Computed values

AlB2-type ScB2(10-11) surface, 10.7 Å film | DFT-LDA | average DOS within approximately ±0.2 eV of the Fermi level 0.354 states/eV per atom
GeSi3(001) surface [P2/m, #10], 13.5 Å film, hydrogen-capped | HSE06@PBE | calculated lowest direct bandgap 1.333 eV
thortveitite-type In2Ge2O7(110) surface, 5.3 Å film | DFT (PBE) | electron affinity 5.9 eV
WSSe [P-6m2, #187], neutral W-on-S antisite, 24-atom cell, from the pure elements | r2SCAN meta-GGA (remark: doubtful: it includes the strain energy of another functional's geometry) | defect formation energy 6.4 eV
NiPtGe2(010) surface [P21/m, #11], 5.4 Å film | DFT (PBE) | E_vac − EF 4.6 eV
CdAg2Mg [Fm-3m, #225] | DFT (PBE) | average DOS within approximately ±0.4 eV of the Fermi level 0.276 states/eV per atom
ReTa(100) surface [Cmmm, #65], 9.4 Å film | DFT (PBE) | average DOS within approximately ±0.2 eV of the Fermi level 0.862 states/eV per atom
Pt2Si3(0001) surface [P63/mmc, #194], 12.1 Å film | PET-OMat-S (machine-learned potential) | specific surface energy 1.1 J m⁻²
Sc3C2F [P-3m1], neutral C vacancy, 24-atom cell | DFT (PBEsol) (remark: doubtful) | net μ_spin per cell 0.308 μB | largest local magnetic moment (spin contribution) 0.029 μB
Ba2SrCaTi4O12 [I4/mmm] | MACE-MPA-0 (machine-learned potential) (remark: doubtful: the cell and its end members may not have kept one structure) | BaSrTi2O6–BaCaTi2O6 mixing energy (P4/mmm endmembers as reference) -0.077 meV/atom
Pd2Co3(110) surface [I4/mmm, #139], 5.5 Å film | DFT (PBEsol) | average nearest-neighbor distance 2.447 angstrom | z_max − z_min of the slab's atomic positions 3.838 angstrom | minimum distance between any two atoms 2.291 angstrom
Bi2InSbTe6 [Cm] | PBE+D3 (remark: doubtful: it includes the strain energy of another functional's geometry) | formation energy -0.2 eV per atom